{"compound": "rhombohedral In₄GaSb₅", "space_group": "No. 160", "method": "PET-MAD-S 1.6 (machine-learned potential)", "formation energy [eV atom⁻¹]": -0.2}
{"compound": "perovskite YGaO₃", "space_group": "No. 62", "method": "GGA-PBEsol", "formation energy [eV atom⁻¹]": -2.9}
{"compound": "orthorhombic Li₄PbO₄", "space_group": "No. 63", "method": "MACE-MPA-0 (machine-learned potential)", "formation energy [eV atom⁻¹]": -1.7}
{"compound": "hexagonal ScTaInC", "space_group": "No. 187", "method": "GGA-PBEsol", "formation energy [eV atom⁻¹]": -0.6}
{"compound": "trigonal Mo₄S₃Se₅", "space_group": "No. 156", "method": "SevenNet-l3i5 (machine-learned potential)", "remark": "doubtful: it includes the strain energy of another functional's geometry", "formation energy [eV atom⁻¹]": -0.7}
{"compound": "trigonal Sn₂SeTe₃", "space_group": "No. 156", "method": "r²SCAN", "remark": "doubtful: it includes the strain energy of another functional's geometry", "formation energy [eV atom⁻¹]": 0.0}
{"compound": "orthorhombic ZnSiP₂", "space_group": "No. 40", "method": "GGA-PBE", "formation energy [eV atom⁻¹]": -0.3, "measured": "ZnSiP2 (I-42d): formation enthalpy -123.9 kJ/mol"}
{"compound": "orthorhombic AlB₅P₆", "space_group": "No. 38", "method": "MACE-MPA-0 (machine-learned potential)", "remark": "doubtful: it includes the strain energy of another functional's geometry", "formation energy [eV atom⁻¹]": 0.1}
{"compound": "monoclinic VSn₂NbS₈", "space_group": "No. 10", "method": "PBE+D3(BJ)", "formation energy [eV atom⁻¹]": -0.7}
{"compound": "B6O", "space_group": "R-3m", "method": "MACE-MPA-0 (machine-learned potential)", "formation energy [eV atom⁻¹]": -0.8}
{"compound": "monoclinic HfZr₂TiN₄", "space_group": "No. 8", "method": "GGA-PBE", "formation energy [eV atom⁻¹]": -1.7}
{"compound": "Cd2HgSeTe2", "space_group": "I-4m2", "method": "GGA-PBEsol", "formation energy [eV atom⁻¹]": -0.3}